Calculated properties

r²SCAN predicts that HfZr2Al12C12 [No. 162] has a magnetization M of 0.00 μB/atom.